First-principles data

Compound & Space group & Theory & Mean Sn–neighbor distance (4 nearest neighbors) [angstrom] \\
\hline
Si6SnC2Ge3 & Fmm2 & r²SCAN & 2.606 \\